Simulation summary

* CsGa4Pt3 (R-3m): r2SCAN+rVV10 modulus of rigidity (G) 24 GPa, elastic modulus 63 GPa
* As2Cs4S2Zn3 (Pccm): HSE06+D3 computed direct band gap 0.20 eV, computed electronic band gap Eg with SOC included 0.13 eV, ρ 5.09 g cm⁻³, decomposition energy (negative if stable) 34 meV atom⁻¹
* Er5Pd2Au (Pnma): r²SCAN heat of formation -0.70 eV/atom
* NaPd6Ta(310) slab (P4/mmm): r²SCAN specific surface energy 1.53 J/m^2